When As-site Sn (SnAs) (site 4 of 4) in In₆AlP₃As₄ (Cm, no. 8) (1 out of 12) is calculated with optB88-vdW, the density of states N(E) averaged over approximately EF ± 0.4 eV is 0.439 states/eV per atom.

We ran r2SCAN meta-GGA on a neutral In monovacancy (VIn) (next to 2 Hf, 4 In and 6 Ti) in HfTi₅In₆ (Immm, no. 71) (calculated in a cell of 36 atoms) and found that its density of states N(E) averaged over approximately EF ± 0.4 eV is 0.801 states/eV per atom.

We ran HSE06 hybrid DFT on a neutral Zr vacancy (site 1 of 3) in HfZr3Ta2N6 (Cm) (36-atom cell) and found that its density of states N(E) averaged over approximately EF ± 0.4 eV is 0.227 states/eV per atom.

We ran DFT-LDA on Si substituting for Al in YPt4Ga2Al (R-3m) (1 in 4) and found that its density of states N(E) averaged over approximately EF ± 0.4 eV is 0.308 states/eV per atom.

We ran DFT (PBEsol) on Ga-site Cu (CuGa) in MnGaGe (P4/nmm, no. 129) (1 out of 8) and found that its density of states N(E) averaged over approximately EF ± 0.4 eV is 0.484 states/eV per atom, its DOS spin polarization near EF is -24.79 %, its total spin magnetic moment of the cell is 14.96 μ_B and its maximum site-projected spin moment is 1.992 μ_B.

We ran DFT (PBEsol) on a neutral Mg monovacancy (VMg) in Sr₂MgCu₃As₄ (P4̄m2, no. 115) (calculated in a cell of 40 atoms) and found that its density of states N(E) averaged over approximately EF ± 0.4 eV is 0.273 states/eV per atom.

We ran r²SCAN+SOC on Pt-site Ti (TiPt) in L12 PtCu₃ (1 out of 8) and found that its density of states N(E) averaged over approximately EF ± 0.4 eV is 0.445 states/eV per atom.

We ran HISS on In4GaAsSb4 (R3m) and found that its density of states N(E) averaged over approximately EF ± 0.4 eV is 0.035 states/eV per atom.

We ran r2SCAN meta-GGA on a neutral Y monovacancy (VY) in La₃Y₃ScSe₈ (R3̄m, no. 166) (calculated in a cell of 30 atoms) and found that its density of states N(E) averaged over approximately EF ± 0.4 eV is 0.426 states/eV per atom.

When Y₅Ru₂Ga (Fmmm, no. 69) is calculated with N12, the density of states N(E) averaged over approximately EF ± 0.4 eV is 0.809 states/eV per atom.

We ran OFR2 on Rh substituting for Co in Fe2CoPt2Ni3 (P4mm) (1 in 4) and found that its density of states N(E) averaged over approximately EF ± 0.4 eV is 0.805 states/eV per atom, its DOS spin polarization near EF is -48.60 %, its total spin magnetic moment of the cell is 40.61 μ_B and its maximum site-projected spin moment is 3.031 μ_B.

We ran r²SCAN+rVV10 on Ir-site Fe (FeIr) in Ir₃Sn₇ (Im3̄m, no. 229) (1 out of 12) and found that its density of states N(E) averaged over approximately EF ± 0.4 eV is 0.220 states/eV per atom.